With HSE06, we obtain for Na2HfMoO6 (R3) a theoretical smallest direct gap of 3.111 eV. Calculations on PdP2 (C2/c) with PBEsol yield a volume of 16.4 Å³/atom.